DFT results

[DFT (LDA)] CdBi₂ [P6/mmm, no. 191], in the TlBi₂ lattice: density of states N(E) averaged over approximately EF ± 0.2 eV = 0.564 states/eV per atom, average band velocity magnitude at EF = 9.147 10⁵ m/s
[DFT-PBEsol] ZnO, sheet, +3% biaxial strain in its plane: avg. NN distance rNN = 2.049 Å, geometric thickness (center to center of the outermost atoms) = 0.000 Å, minimum distance from O to its nearest neighbors = 2.049 Å, longest O–neighbour distance in the first coordination sphere = 2.049 Å
[optB88-vdW] Au: density of states N(E) averaged over approximately EF ± 0.2 eV = 0.288 states/eV per atom, average band velocity magnitude at EF = 13.45 10⁵ m/s, polycrystalline shear modulus in the Voigt-Reuss-Hill approximation = 17.11 GPa, Young's modulus E in the Hill approximation = 49.39 GPa, c11 = 156.9 GPa, c12 = 137.6 GPa [measured: shear modulus 27.6 GPa (fcc, 293 K), Young's modulus 80 GPa, C11 186 GPa (fcc), C12 157 GPa (fcc, single crystal, 298 K)]
[PBE+D3(BJ)] GaS [R-3m, no. 166], ε_[1-100] = -1%, uniaxial: energy relative to the unstrained structure = 0.741 meV/atom, σ_uniaxial (tensile > 0) = -0.968 GPa
[DFT-PBE] ordered Sr₀.₅Ba₀.₅ZrO₃ [Fm-3m, no. 225]: average volume per atom = 14.8 Å3/atom
[PW91] La₄Se₃S₂O₂ [Amm2, no. 38]: frequency of the lowest Γ-point optical mode (negative values denote imaginary frequencies) = -109.7 cm-1
[DFT-PBEsol] HgZnS2 [P3m1], +3% uniaxial strain along [11-20]: average transverse strain = -1.003 %
[TASK] CaHgSnSe3 [P-6], on the lattice of CaHgGeSe3: hole eff. mass (directional harmonic avg.) = 0.836 m_e